DFT results

r²SCAN+rVV10 gives amorphous Ge14Te86 (remark: a learned potential made the glass; this method failed its lab check; its conductivities tend to be low) an AF thermal conductivity at room temperature of 0.130 W/m-K and a thermal diffusivity κ/(ρc) at room temperature of 0.115 mm²/s.

r²SCAN+rVV10 gives amorphous Ge40Zr40Hf20 oxide (remark: a learned potential made the glass; this method failed its lab check; its conductivities tend to be low) an AF thermal conductivity at room temperature of 0.816 W/m-K and a thermal diffusivity κ/(ρc) at room temperature of 0.344 mm²/s.

r²SCAN+rVV10 gives amorphous Ge–Sb–S (37 at.% Ge, 24 at.% Sb and 39 at.% S) (remark: a learned potential made the glass; this method failed its lab check; its conductivities tend to be low) an AF thermal conductivity at room temperature of 0.194 W/m-K and a thermal diffusivity κ/(ρc) at room temperature of 0.132 mm²/s.

r²SCAN+rVV10 predicts that amorphous Ge–Se (46 at.% Ge and 54 at.% Se) (remark: a learned potential made the glass; this method failed its lab check; its conductivities tend to be low) has an AF thermal conductivity at room temperature of 0.195 W/m-K and a thermal diffusivity κ/(ρc) at room temperature of 0.134 mm²/s.

r²SCAN+rVV10 gives amorphous silicon-boron (42 at.% Si and 58 at.% B, 2.279 g/cm3) (remark: a learned potential made the glass; this method failed its lab check; its conductivities tend to be low) an AF thermal conductivity at room temperature of 0.782 W/m-K and a thermal diffusivity κ/(ρc) at room temperature of 0.380 mm²/s.

r²SCAN+rVV10 gives amorphous Ge11Te71Se18 (remark: a learned potential made the glass; this method failed its lab check; its conductivities tend to be low) an AF thermal conductivity at room temperature of 0.128 W/m-K and a thermal diffusivity κ/(ρc) at room temperature of 0.111 mm²/s.

r²SCAN+rVV10 gives amorphous As–Sb–Se (22 at.% As, 34 at.% Sb and 44 at.% Se) (remark: a learned potential made the glass; this method failed its lab check; its conductivities tend to be low) an AF thermal conductivity at room temperature of 0.160 W/m-K and a thermal diffusivity κ/(ρc) at room temperature of 0.120 mm²/s.

r²SCAN+rVV10 predicts that amorphous C46N30Si24 at 2.791 g/cm³ (remark: a learned potential made the glass; this method failed its lab check; its conductivities tend to be low) has an AF thermal conductivity at room temperature of 1.45 W/m-K and a thermal diffusivity κ/(ρc) at room temperature of 0.731 mm²/s.

r²SCAN+rVV10 gives amorphous Ge–Te (21 at.% Ge and 79 at.% Te) (remark: a learned potential made the glass; this method failed its lab check; its conductivities tend to be low) an AF thermal conductivity at room temperature of 0.129 W/m-K and a thermal diffusivity κ/(ρc) at room temperature of 0.112 mm²/s.

r²SCAN+rVV10 predicts that amorphous hafnium silicon oxide (Si/(Hf+Si) = 0.17) (remark: a learned potential made the glass; this method failed its lab check; its conductivities tend to be low) has an AF thermal conductivity at room temperature of 0.778 W/m-K and a thermal diffusivity κ/(ρc) at room temperature of 0.318 mm²/s.

r²SCAN+rVV10 predicts that amorphous As–Se–S (34 at.% As, 32 at.% Se and 34 at.% S) (remark: a learned potential made the glass; this method failed its lab check; its conductivities tend to be low) has an AF thermal conductivity at room temperature of 0.155 W/m-K and a thermal diffusivity κ/(ρc) at room temperature of 0.112 mm²/s.

r²SCAN+rVV10 gives amorphous As–Sb–S (29 at.% As, 35 at.% Sb and 36 at.% S) (remark: a learned potential made the glass; this method failed its lab check; its conductivities tend to be low) an AF thermal conductivity at room temperature of 0.167 W/m-K and a thermal diffusivity κ/(ρc) at room temperature of 0.117 mm²/s.